m-ZrO2, N-for-O substitution, charge +2, spin 1/2, on the O site with 3 Zr at a mean 2.09 Å, about C1 symmetry, nucleus: Zr with 7 O at 2.03 to 2.29 Å, 3.12 Å from the atom with the most spin; r²SCAN on HSE06 geometries; quadrupole coupling eQVzz/h of ⁹¹Zr: -33.6 MHz; net spin on the atom (in its Voronoi cell): 0.012 electrons